First-principles data

RbO4Cl (#216), on the lattice of CsO4Cl; PBEsol+D3(BJ); calculated minimum direct band gap: 5.099 eV
Hf2Zr2SnS10 (#164); PBE+D3(BJ); calculated minimum direct band gap: 1.450 eV